Simulation summary

## vanadium gallium silicide V₅Ga₂Si [Fmmm], neutral Si-on-Ga antisite defect (Si_Ga), 32-site supercell
HISS results
density of states within about 0.4 eV of the Fermi level: 0.334 states/eV per atom

## HgCdSSe [P3m1], (11-20) facet, film thickness 8.5 Å
LAK results
remark: doubtful: it includes the strain energy of another functional's geometry
surface energy: 0.29 J/m²

## zirconium titanium tantalum silicide ZrTi₃Ta₆Si₈ [P1]
HSE06 results
volume: 15.7 Å³ per atom

## RbKHgTe [F-43m]
r²SCAN+D3(BJ) results
calculated widest gap near the Fermi level: 2.307 eV
calculated gap between filled and empty levels: 2.307 eV

## Zr2PtNi3Si4 [P-4m2]
r²SCAN+rVV10 results
density of states within about 0.4 eV of the Fermi level: 0.433 states/eV per atom

## Mn₄Co₈Sn₃Pb intermetallic [Pm-3m]
PBEsol results
density of states within about 0.4 eV of the Fermi level: 0.464 states/eV per atom
spin polarisation near the Fermi level: 42.77 %
largest spin moment on one atom: 3.191 μB
magnetocrystalline anisotropy (positive for an easy axis): 0.000 meV/atom
magnetocrystalline anisotropy per volume (positive for an easy axis): 0.000 MJ/m³
orbital moment of the most magnetic element: 0.020 μB

## CoPt₇Ni₆ intermetallic [C2/m], Cu atom occupying a Pt lattice site (Cu_Pt) (site 1 of 4), 1 out of 21
r2SCAN results
lattice constant a: 8.159 Å
lattice constant b: 3.816 Å
lattice constant c: 11.99 Å
mean distance from the doped site to its 12 nearest neighbours: 2.620 Å
change in volume per atom: -0.479 %

## LiTl2GaF6 [P-3m1], (11-20) surface, 5.9 Å film
r2SCAN results
surface energy: 0.13 J/m²

## lanthanum iridium rhodium arsenide LaIrRhAs₂ [P4/nmm], (100) facet, film thickness 6.5 Å
r2SCAN results
work function: 3.91 eV

## Ni6Ga8Al [R-3], Zn substituting for Ga (6-fold site), 1 in 16
HSE06 results
substitution energy: 0.47 eV

## GeAsSe [C2/m], ultrathin sheet, 5 layers thick
r²SCAN+D3(BJ)-ATM results
electron affinity: 4.25 eV

## Ti2Pd2Sn [R-3m]
r²SCAN+D3(BJ)-ATM results
energy of formation: -0.59 eV per atom

## W2MoS6 [P1], N substituting for S (site 5 of 6), 1 in 24
r²SCAN+D3(BJ) results
substitution energy: 1.91 eV

## Zr₂Co₂Sn intermetallic [Cmmm], (110) facet, film thickness 7.4 Å
LDA results
density of states within about 0.2 eV of the Fermi level: 0.756 states/eV per atom

## Ti₃NiAl₆ intermetallic [Amm2]
MEAM (force field) results
bulk modulus: 124 GPa

## zirconium palladium germanide ZrPdGe [Pnma], (001) facet, film thickness 11.5 Å
HSE06 results
work function: 3.51 eV